Computed values

insertion reaction BCl3 + SiCl2 → BCl2SiCl3 in the gas phase
functional: ωB97M-V//ωB97X-D3(BJ)
heat of reaction ΔH at 298 K: -134.1 kJ/mol
molar Gibbs energy change on reaction at 100 °C and a pressure of 1 bar: -74.4 kJ/mol
molar Gibbs energy change on reaction at 200 °C and a pressure of 1 bar: -57.6 kJ/mol
molar Gibbs energy change on reaction at 300 °C and a pressure of 1 bar: -40.8 kJ/mol
molar Gibbs energy change on reaction at 400 °C and a pressure of 1 bar: -24.1 kJ/mol

the reaction CH3CHC* → CH3CC* + H* on Al/Co-terminated CoAl(110)
functional: harmonic transition-state theory on r2SCAN+rVV10//rev-vdW-DF2
remark: the same calculation in rev-vdW-DF2 missed its lab check on barriers; the slab's lower magnetic state isn't used
200 °C forward rate constant, log10(k/s⁻¹): 6.8
300 °C forward rate constant, log10(k/s⁻¹): 8.0
400 °C forward rate constant, log10(k/s⁻¹): 8.9
log10(k_rev/s⁻¹) at 300 °C, per site at unit coverages: 4.2

gaseous NbO2Br, name: bromodioxoniobium
functional: ωB97X-D3(BJ)
harm. freq. (mode 1/6, ascending): 121 cm^-1
harm. freq. (mode 2/6, ascending): 149 cm^-1
harm. freq. (mode 3/6, ascending): 271 cm^-1
harm. freq. (mode 4/6, ascending): 385 cm^-1
harm. freq. (mode 5/6, ascending): 1010 cm^-1
harm. freq. (mode 6/6, ascending): 1062 cm^-1

initially bare bixbyite In2O3(111), after replacing 10.1 O per nm² by S, reaction O(surface) + 1/2 S2(g) → S(surface) + 1/2 O2(g), 1.78 nm² surface cell
functional: HSE06//r2SCAN+rVV10
remark: not checked against measurements; a rebuilt layer, which a real surface needn't reach
average reaction energy from zero to this coverage: 0.96 eV

gaseous [Sb(OiPr)3]2
functional: PBE0-D3(BJ)
shortest Sb-O bond length (center to ligand): 1.947 Å
longest center-to-ligand Sb-O distance: 2.590 Å
partial charge on the central Sb from IAO population analysis: 1.43 e
Bader charge of the central Sb atom: 1.94 e
distance between the two central atoms: 3.781 Å

interstitial H in amorphous InGaZnO4 of low density (4.75 g/cm³), 168-atom sample no. 6, Fermi level at the conduction band minimum, against ½H2
functional: HISS
remark: a learned potential made the glass; the activation energy is too high, to judge by measurements
sum of the lowest formation energy and the long-range migration barrier, charge +1: 0.88 eV

Σ73 (1 1 12)[1-10] symmetric tilt grain boundary in bcc Ta
functional: r²SCAN
largest cavity radius, center to nearest nucleus: 2.06 Å

famatinite-type Cu3SbSe4, structure optimized with r2SCAN
functional: r2SCAN+SOC
⟨vF⟩: 3.40 ×10⁵ m/s

hydroxylated α-Al2O3(0001), with 15.3 bridging OH per nm², reaction O-H* + Si2Cl6 → O-Si(SiCl3)Cl2* + HCl (first ligand exchange; SiCl3 = trichlorosilyl), 1.37 nm² cell
functional: r2SCAN+rVV10
remark: this method missed its lab check on barriers; a more strongly bound state lies off this path
activation energy with respect to the adsorbed reactant: 0.75 eV
overall energy barrier including desorption (largest rise from any state to a later one): 0.75 eV

CdS (space group P63mc, No. 186), IDB* configuration of the (10-10) inversion domain boundary, ε⊥ = −3% (tension positive), energies as enthalpies at the resulting constant normal stress
functional: HSE06 on r2SCAN geometries
remark: not checked against measurements
fault energy per unit area: 118 mJ/m²

interstitially dissolved oxygen at the asymmetric 22° boundary between (10 -9 -1 7) and (5 -11 6 7) facing planes in hcp ruthenium, MLFF-screened site, rank 55 out of 136 counting from the most stable, areal solute concentration 0.84 atoms/nm²
functional: r2SCAN + Landauer transport
remark: this method missed its lab check on pure metals' clean boundaries
solute-induced increase in specific grain boundary resistance: -0.008 fΩ m²
area-specific resistance: 0.654 fΩ m²
mean electron reflectivity seen from the (10 -9 -1 7) grain: 50.4 %
mean electron reflectivity seen from the (5 -11 6 7) grain: 51.6 %
Landauer conductance divided by cross-sectional area: 0.7792 ×10¹⁵ S/m²

diamond cubic Si, interstitial Os (Os_i), lowest-energy configuration for each charge state
functional: DD-r2SCAN
defect relaxation volume in charge state -1 at EF = E_VBM: -1.5 Å³
trace of the relaxation volume tensor for q = -1, EF at the CBM: 1.2 Å³
(dE_f/dε_∥)_min over orientations, (001) biaxial strain, tension positive, q = -1, EF = E_VBM: 12 meV/%
largest (most positive) strain derivative of the formation energy among defect orientations, (001) biaxial tension, charge state -1, Fermi level at the valence band maximum: 12 meV/%
dE_f/dε for uniaxial stress ∥ [110] (ε > 0 in tension, q = -1, EF = E_VBM, min. over orientations): 6 meV/%
maximum strain derivative of the defect formation energy over orientations, uniaxial tension along [110], charge state -1, Fermi level at the VBM: 6 meV/%

Si3N4 in the amorphous state, one H2 molecule, static, min.-energy site, 1 cell, d(center–nearest atom) = 2.55 Å in pristine glass, min. contact d(H···N) = 2.20 Å
functional: r2SCAN+rVV10
remark: a learned potential made the glass; for the intact gas, which may also react with the glass
harmonic wavenumber ν̃ of the highest-frequency guest mode in a rigid glass matrix: 4200 cm^-1
2nd highest harmonic frequency of the guest (host atoms fixed): 650 cm^-1
harmonic wavenumber ν̃ of the 3rd highest guest mode in a rigid glass matrix: 610 cm^-1
harmonic vibrational frequency of the guest's 4th highest mode with the glass atoms frozen: 510 cm^-1
harmonic vibrational frequency of the guest's 5th highest mode with the glass atoms frozen: 420 cm^-1
harmonic vibrational frequency of the guest's 6th highest mode with the glass atoms frozen: 270 cm^-1

adsorbed AlCl on the Al/Sc-terminated (111) surface of Al3Sc, surface cell area 1.16 nm²
functional: rev-vdW-DF2
WF at 0.9 per nm²: 4.93 eV
average Bader charge per adsorbate at a coverage of 0.9 nm⁻²: -0.18 e
WF at 5.2 per nm²: 4.99 eV
average Bader charge per adsorbate at a coverage of 5.2 nm⁻²: -0.20 e
WF at 6.9 per nm²: 4.79 eV
average Bader charge per adsorbate at a coverage of 6.9 nm⁻²: -0.19 e

180° domain wall on the (11-20) plane in wurtzite Al0.833Lu0.167N, a-plane (armchair) inversion domain boundary, one random occupation of 240 lattice sites
functional: r2SCAN+rVV10
remark: not checked against measurements; the path didn't fully converge
mean Eb for domain wall motion by one step, wall kept flat: 253 mJ/m²

α-quartz SiO2, interstitial Au (Au_i), charge +2, spin 1/2, about C2 symmetry, nucleus: O with 2 Si at 1.62 to 1.66 Å, 2.58 Å from the atom with the most spin, mean of 2 alike
functional: HSE06
a_iso(¹⁷O): -22.3 MHz
¹⁷O axial hyperfine parameter b with A∥ = a + 2b: -5.73 MHz
CQ(¹⁷O): -5.10 MHz
electric field gradient asymmetry parameter: 0.75
atomic spin population (Voronoi partitioning): 0.033 electrons
s-orbital spin population in the atom's PAW sphere: 0.003 electrons